First-principles data

formula  symmetry  functional  N(E) within ~0.4 eV of E_F [states/eV per atom]
Zr6InC  No. 148  vdW-DF2  1.018
Pt3ZnPb2  Cmcm  optB88-vdW  0.371